Cd2 S1 Se2 Sn2 Te1 (space group Pmm2) | HSE | N(E) within ~0.2 eV of EF: 0.159 states/eV per atom